Computed values

compound  space group  system  theory  remark  result
ordered Hf0.5Zr0.5O2  Pc  Sb_Hf defect, M_tot = 1 μ_B at q = -2, M_tot = 0 μ_B at q = -3, metastable state at q = -2  HISS + one-dimensional multiphonon theory with HSE06 coupling  one charge is never the lowest (negative U); the same atoms are lower as another defect; such values missed their lab check badly, and real capture can be far faster  direct MPE electron capture cross section at 300 K (initial charge -2) 7.8e-19 cm²
amorphous multicomponent oxide with In, Ga and Zn cations in a mole ratio of 1:4:1  -  O atom (bonded to 1 In and 2 Ga; 3.15 Å from the defect) at interstitial H (charge +1; as a hydroxyl; nearest metals Zn at 2.4 Å, Ga at 2.6 Å, In at 2.7 Å, Ga at 2.9 Å and Ga at 3.3 Å)  r2SCAN  such values missed their lab check; a learned potential made the glass  electric quadrupole coupling constant C_Q of the O-17 nucleus 5.20 MHz; EFG tensor asymmetry 0.83
shorted thin-film capacitor of wurtzite-structured AlN(0001) with Ni-terminated NiSi2(001) as top and bottom electrodes  -  8 cation planes thick, fluorite-type NiSi2 strained to fit the film, abrupt single-domain model, polarized from bottom to top, with one N vacancy in the outermost layer at the top interface, one per 75 Å², neutral cell, planes counted from the interface that the polarization points away from  r2SCAN+rVV10  not checked against measurements; an electrode reconstructed  out-of-plane polar displacement of cations relative to anions in cation layer 7 0.57 Å; out-of-plane polar displacement of cations relative to anions in cation layer 8 0.68 Å
otherwise clean InN(11-20)  -  reaction H2(g) + C2H5* → H* + C2H6(g) (exchange with a surface group; the molecule's H atom bonds to the surface group's C atom, and the rest of the molecule stays on the surface) at a surface In atom, a neighbouring N bears H, 1.40 nm² cell  transition-state theory on RPBE//r2SCAN+rVV10  not checked against measurements  log₁₀ of the rate of crossing the barrier from the gas, per free site, in s⁻¹, at p = 1 Torr and T = 400 °C -8.1; log₁₀ of the rate of crossing the barrier from the gas, per free site, in s⁻¹, at p = 1 Torr and T = 550 °C -6.0; log₁₀ of the rate of crossing the barrier from the gas, per free site, in s⁻¹, at p = 1 Torr and T = 700 °C -4.6
amorphous Ga-Zn oxide (Ga:Zn = 1:5)  -  Zn atom (neighbours O at 1.94, 1.95 and 1.98 Å; H at 1.64 Å; nearest metal Zn at 2.59 Å; 1.64 Å from the defect) at interstitial H (charge -1; as H on metal; nearest metals Zn at 1.6 Å, Zn at 1.7 Å, Zn at 2.4 Å, Zn at 2.4 Å and Zn at 3.0 Å)  HSE06 on r2SCAN geometries  such values missed their lab check; a learned potential made the glass; usually not the lowest form at this charge  ⁶⁷Zn NMR quadrupolar coupling parameter C_Q 14.9 MHz; EFG tensor asymmetry 0.19
amorphous multicomponent oxide with In, Ga and Zn cations in a mole ratio of 4:1:1  -  In atom (bonded to 6 O at 2.10 to 2.28 Å), defect-free, melt-quenched sample 7  r2SCAN with semicore states  such values missed their lab check, which had only other elements; a learned potential made the glass  C_Q(¹¹⁵In) -261 MHz
bare SnO2(110) in the rutile structure  -  ordered monolayer of the carboxylic acid C9H18O2 (R-COOH → RCOO* + H*, R = octyl, H* on a surface anion), molecules packed at 2.33 per nm², 1 to a cell  BEEF-vdW on rev-vdW-DF2 geometries  this kind of calculation missed its lab check; sensitive to the slab's thickness; such changes were mostly too negative  change in work function after coating, taken as the vacuum-level step with band bending neglected -1.89 eV
BN  F-43m  vacancy of N next to interstitial H, charge +2, atom: N with 4 B at 1.48 to 1.62 Å, 2.5 Å from the defect  HSE06 ΔSCF on r2SCAN geometries  such values missed their lab check; the H fills the vacancy  ΔBE(N 1s) vs. defect-free bulk 1.61 eV
transition state of the gas-phase ligand exchange Ir(hfac)(CO)2 + SiH3N(CH3)2 → Ir(N(CH3)2)(CO)2 + SiH3OC(CF3)(CHC(CF3)(O))  -  singlet path; hfac: hexafluoroacetylacetonate  ωB97X-D3(BJ)  -  unsigned imaginary frequency νi 115 cm-1; total Hirshfeld charge of the reactant 1 fragment 0.05 e
m-Hf0.5Zr0.5O2 (P21/c) with 3.12% N and 3.12% F on the anion sublattice  -  cell and ions relaxed to zero stress, single Hf16Zr16O60N2F2 SQS cell  LDA  not checked against measurements  average ion-clamped dielectric constant ε∞ 5.17
(101) facet of SiO2 in the α-cristobalite phase capped with 4.9 NH2 per nm²  -  C atom (in C6H18N3Zr; bonded to 3 H and N; one of 6 alike) of the adsorbed product of the step N-H* + Zr(NMe2)4 → N-Zr(NMe2)3* + HNMe2, θ = 0.61 nm⁻²  r2SCAN ΔSCF on r2SCAN+rVV10 geometries  its lab check passed, but had no case like this; one of several forms of this termination; the surface is metastable, as it has a lower form; the product may have lower forms  EB(C 1s) (adsorbate-free surface E_vac = 0, calibrated to one experimental line) 289.74 eV
Al2Au  Fm-3m  Cr_Au defect, rich limits from the elemental reference phases or the onset of spontaneous vacancy formation, neglecting secondary compound phases  r2SCAN  not checked against measurements  defect formation energy of dissolved Cr, Au-rich chemical potentials, bulk Cr reference 2.83 eV; defect formation energy of dissolved Cr, Al-rich chemical potentials, bulk Cr reference 1.37 eV
aqueous cleavage of the Sn-O bond of Sn(OH)3-OZn(OH)(H2O)2 (a cluster model of an oxide of In, Ga, Zn or Sn, such as IGZO or ITO) by H2O2 (keeping its O-O bond)  -  3 additional explicit waters, etchant concentration 1 mol L⁻¹, via initial coordination of the entering ligand to the metal, not the lowest route located  LC-ωPBE-D3(BJ)/SMD//B3LYP-D4  this method missed its lab check; the metal has fewer neighbors than in many solids, so may react far more easily than its film; the metal may hold too few waters; ωB97M-V's barriers on metals are below measured ones; forms with a further bridge, which can be much lower, were left out  overall free-energy barrier ΔG‡ (25 °C, largest climb from the reactants or any earlier minimum) 53.1 kJ mol⁻¹
wurtzite OZn  -  Li_Zn–N_O complex, charge -1, spin 1/2, about C3v symmetry, nucleus: O with 4 Zn at 1.95 to 1.99 Å, 3.28 Å from the atom with the most spin, mean of 6 alike  HSE06  -  ¹⁷O A_iso 2.09 MHz; A_dip(¹⁷O) (A∥ = A_iso + 2A_dip) -0.14 MHz; ¹⁷O NQCC 0.45 MHz; asymmetry parameter of the electric-field-gradient (EFG) tensor 0.78; atomic spin population (Voronoi partitioning) -0.002 electrons; p-projected spin magnetization within the atom's PAW sphere -0.001 electrons
gaseous Co(CO)(PMe3)  -  name: carbonyl(trimethylphosphine)cobalt  ωB97M-V//ωB97X-D3(BJ)  not checked against measurements  IE_ad 5.39 eV
Si0.5Ge0.5(100)-(2×1), with one H on each dimer atom  -  band of the N-C stretch of CH2 bonded to C and N (mixed with the C-C stretch of CH3 bonded to C; the lower in wavenumber of 2 such; one mode per cell) at the reacting site after the step Si-H* + Hf(NEtMe)4 → Si-Hf(NEtMe)3* + HNEtMe, 1.2 nm² cell  PBEsol  one random arrangement of the alloy; the product may have lower forms  average bond length for the stretching mode 1.454 Å
wurtzite AlN  -  C_N–Ca_Al complex, charge -1, spin 1/2, about C3v symmetry, nucleus: N with 3 Al at 1.82 to 1.84 Å and 1 Ca at 2.19 Å, 3.59 Å from the atom with the most spin, mean of 3 alike  r2SCAN on HSE06 geometries  -  CQ(¹⁴N) -1.17 MHz; atomic spin population (Voronoi partitioning) 0.004 electrons
amorphous In-Ga-Zn oxide (In:Ga:Zn = 5:1:6)  -  Zn atom (bonded to 3 O; to 4 O without the defect; 2.00 Å from the defect) at an O vacancy holding one H (charge -1; as H on metal; the missing O was bonded to 2 In and 2 Zn; nearest metals Zn at 2.0 Å, In at 2.0 Å, Zn at 2.2 Å, In at 2.4 Å and Zn at 3.1 Å)  r2SCAN  such values missed their lab check; a learned potential made the glass; it may ionize in a larger cell; metals trap two of the electrons, and in HSE06 such forms are almost never as stable as charge +1  ⁶⁷Zn NMR quadrupolar coupling parameter C_Q -15.0 MHz; EFG tensor asymmetry 0.61
AlOs  Pm-3m  Sn_Os defect  PBEsol on r2SCAN geometries  not checked against measurements  defect formation energy of dissolved Sn, chemical potentials fixed by bulk Sn and bulk Os 1.23 eV
bare Si(111), with adatoms and rest atoms (2×2)  -  recoil ejection of Si from the surface, kick along the outward normal to the outermost Si, 4 Si-Si bonds to the surface, 1.54 nm² cell at 0 K  r2SCAN molecular dynamics  this method missed its lab check on differences between elements' cohesive energies; from the kinematics of one elastic head-on hit from behind, so not a sputtering threshold  min. He ion impact energy for threshold recoil 15.4 eV; min. Ne ion impact energy for threshold recoil 6.90 eV; min. Ar ion impact energy for threshold recoil 6.93 eV; min. Kr ion impact energy for threshold recoil 8.93 eV; min. Xe ion impact energy for threshold recoil 11.6 eV; critical electron-beam energy for recoil ejection 79.8 keV
the aqueous cleavage of the Si-N bond of Si(NH2)3-N(CH3)SiH3 (a cluster model of SiCN) by water  -  3 further explicit waters, in pure water, associative path  LC-ωPBE-D3(BJ)/SMD//B3LYP-D4  this method missed its lab check  Gibbs energy change ΔG for forming the prereaction complex from the separated reactants at 25 °C 4.8 kJ mol⁻¹; ΔG‡(TS2, H transfer) measured from the separated reactants at 25 °C 14.8 kJ mol⁻¹; G_rel of intermediate 2 (adduct, 25 °C, reference: reactants at infinite separation) -5.0 kJ mol⁻¹; G_rel of the 3rd TS (Si-O bond-forming step, T = 25 °C, zero at separated reactants) 54.5 kJ mol⁻¹
gaseous ClNO  -  name: nitrosyl chloride  binary-encounter-Bethe (BEB) theory on G0W0 levels//ωB97X-D3(BJ)  not checked against measurements  peak position of the electron-impact ionization cross section 80 eV
4H-CSi  -  Mg_Si–Si_C complex, 4H structure, defect charge +3, electron spin 1/2, C and Si lattice sites both quasicubic, nearly Cs-symmetric  r2SCAN on HSE06 geometries  -  total spin population on the C atoms 0.27 electrons; total spin population on the Mg atoms 0.13 electrons; total spin population on the Si atoms 0.60 electrons
amorphous InGaZnO4 of low density (4.75 g/cm³)  -  O atom (bonded to 1 In, 1 Ga and 1 Zn; to 1 In, 1 Ga and 2 Zn without the defect; 1.49 Å from the defect) at an O vacancy with one H 4.3 Å away (charge +1; as H on metal; the missing O was bonded to 2 In and 1 Ga; the metals nearest to the vacant site are Ga at 1.9 Å, In at 2.4 Å, In at 2.9 Å, Zn at 3.3 Å and Zn at 4.0 Å)  r2SCAN  such values missed their lab check; a learned potential made the glass  electric quadrupole coupling constant C_Q of the O-17 nucleus 4.80 MHz; EFG tensor asymmetry 0.77